First-principles data

MACE-MPA-0 (machine-learned potential) run on Hf4MnRh3 [P4/mmm], (110) surface, 9.1 Å film finished: surface energy = 1.59 J/m2
MACE-MPA-0 (machine-learned potential) run on (100) N1 O2 Zr5 surface [C2/c], 10.1 Å film finished: surface energy = 1.75 J/m2
r2SCAN run on (100) Cr8 N1 surface [P4₂/mnm], 16.5 Å film finished: surface energy = 3.27 J/m2
HSE06 run on (010) Hf2 N6 Sc3 Zr1 surface [C2/m], 14.3 Å film (remark: doubtful: it includes the strain energy of another functional's geometry) finished: surface energy = 3.15 J/m2
LDA (VWN) run on (110) Nb1 Pd2 surface [I4/mmm], 11.8 Å film (remark: doubtful: it includes the strain energy of another functional's geometry) finished: surface energy = 2.06 J/m2
PBEsol run on (010) C2 N1 Ti3 surface [Immm], 8.5 Å film finished: surface energy = 1.70 J/m2
BEEF-vdW run on (101) Rh1 Sn2 surface [I4/mcm], 6.4 Å film (remark: doubtful: it includes the strain energy of another functional's geometry) finished: surface energy = 0.81 J/m2
LDA run on (112̄0) Co2 P2 Zr1 surface [P3̄m1], 7.3 Å film (remark: doubtful: it includes the strain energy of another functional's geometry) finished: surface energy = 2.28 J/m2
r²SCAN+SOC run on Ba5Ca [P4/mmm], (101) surface, 13.7 Å film (remark: doubtful: it includes the strain energy of another functional's geometry) finished: surface energy = 0.39 J/m2
HSE06 run on Ir3Si2 [P-3m1], (11-20) surface, 7.9 Å film (remark: doubtful: it includes the strain energy of another functional's geometry) finished: surface energy = 2.50 J/m2
PBEsol run on V6Mo2Mn [C2/m], (001) surface, 6.3 Å film finished: surface energy = 3.36 J/m2
HSE06 run on (001) Cu1 Pd3 Zn1 surface [Cmcm], 6.1 Å film (remark: doubtful: it includes the strain energy of another functional's geometry) finished: surface energy = 1.41 J/m2
PET-MAD-S 1.6 (machine-learned potential) run on AgCu2Sn4 [R-3m], (10-11) surface, 3.7 Å film finished: surface energy = 0.55 J/m2
PET-MAD-S 1.6 (machine-learned potential) run on (010) N2 Sc1 Y1 surface [C2/m], 9.9 Å film finished: surface energy = 2.31 J/m2
PET-OMat-S (machine-learned potential) run on (010) Cd4 Hg1 Se2 Te3 surface [R3m], 4.5 Å film finished: surface energy = 0.14 J/m2
rev-vdW-DF2 run on (112̄0) Al3 As2 In1 P2 surface [R3m], 6.0 Å film (remark: doubtful: it includes the strain energy of another functional's geometry) finished: surface energy = 0.92 J/m2
PBEsol run on (101̄0) Ba1 Hf1 S3 surface [R3̄c], 8.1 Å film finished: surface energy = 0.59 J/m2
HSE06 run on Fe2Co3Ni2 [C2/m], (100) surface, 7.7 Å film (remark: doubtful: it includes the strain energy of another functional's geometry) finished: surface energy = 2.11 J/m2
HSE06 run on (100) Ge2 Hf1 Ni2 surface [I4/mmm], 3.8 Å film (remark: doubtful: it includes the strain energy of another functional's geometry) finished: surface energy = 1.70 J/m2
r²SCAN+D3(BJ)-ATM run on (110) Rh1 Sn4 surface [I4₁/acd], 8.9 Å film finished: surface energy = 0.85 J/m2
PBEsol run on Ta2Mo [P-3m1], (11-20) surface, 9.1 Å film finished: surface energy = 2.77 J/m2
HISS run on Sc2Au4ZnGa [R-3m], (11-20) surface, 11.5 Å film (remark: doubtful: it includes the strain energy of another functional's geometry) finished: surface energy = 1.08 J/m2
PBEsol run on Mo3Al8 [C2/m], (100) surface, 9.0 Å film finished: surface energy = 2.44 J/m2
PBEsol run on (110) Au1 Li1 S2 surface [C2/m], 12.6 Å film finished: surface energy = 0.71 J/m2